First-principles data

compound; space group; theory; D(E_F) [per eV per atom]
TiNb2P; Cmcm; r²SCAN; 0.52
GdAu2Zn3; P6/mmm; r²SCAN; 0.42
Ca3Sn4Te8; C2/m; r²SCAN+rVV10; 0.23
Y7Ni3; P63mc; r²SCAN; 1.20